Computed values

With r²SCAN+rVV10, we obtain for orthorhombic rubidium gadolinium copper telluride RbGd₂CuTe₄ in Cmcm, No. 63 a volume of 32 Å³/atom.